Calculated properties

CaB4 (space group Pnma) by DFT-r2SCAN -> magnetic moment per atom 0.00 μB/atom
Cs2CuInBr6 (space group R-3m) by DFT-HSE06 -> computed electronic band gap 1.27 eV
SrReF6 (space group Fm-3m) by DFT-r2SCAN -> D_calc 3.87 g/cc, E_hull (compound itself excluded from the hull) -43 meV atom⁻¹, cohesive energy of the solid 4.88 eV atom⁻¹
MnCo4Ga2Al (space group P4/mmm) by DFT-r2SCAN -> D_calc 8.19 g/cc, E_hull (compound itself excluded from the hull) 9 meV atom⁻¹, cohesive energy of the solid 4.21 eV atom⁻¹, electronic density of states at the Fermi level N(EF) 0.40 per eV per atom
MgCoB2O5 (space group P-1) by r2SCAN+U -> D_calc 3.55 g/cc, E_hull (compound itself excluded from the hull) 11 meV atom⁻¹
Li2EuIn2Ge2 (space group R-3m) by r2SCAN+rVV10 -> D_calc 6.12 g/cc, E_hull (compound itself excluded from the hull) 28 meV atom⁻¹, cohesive energy of the solid 3.21 eV atom⁻¹, electronic density of states at the Fermi level N(EF) 0.12 per eV per atom
O3-type sodium chromium disulfide by DFT-PBE -> computed smallest direct band-gap energy Eg,dir 1.32 eV
Ta2VRe (space group P4/mmm) by DFT-r2SCAN -> D_calc 15.55 g/cc, cohesive energy of the solid 7.33 eV atom⁻¹, electronic density of states at the Fermi level N(EF) 1.00 per eV per atom
SrHSeBr (space group C2/m) by optB86b-vdW -> heat of formation -1.28 eV atom⁻¹
NaLi2AlF6 (space group R3), start: r²SCAN by GW (G0W0@r2SCAN) -> computed electronic band gap 13.43 eV
Na3ScBr6 (space group Fm-3m) by r2SCAN+rVV10 -> heat of formation -1.70 eV atom⁻¹
Bi2CuO2Br3 (space group P4/nmm) by vdW-DF3-opt2 -> computed electronic band gap 0.53 eV